DFT results

LuInRb₂S₄ (No. 10) was studied in optPBE-vdW (remark: without LO-TO splitting), where its top optical phonon equals 279 cm⁻¹.
Within r2SCAN, SnZnSb₂ (No. 115) (remark: without LO-TO splitting) is found to have a top optical phonon of 198 cm⁻¹.
In₂Hf₂N (No. 166) (at 4 gigapascals) was studied in PBEsol (remark: without LO-TO splitting), where its top optical phonon equals 561 cm⁻¹.
HfN (No. 189) was studied in r2SCAN (remark: doubtful; without LO-TO splitting), where its top optical phonon equals 732 cm⁻¹.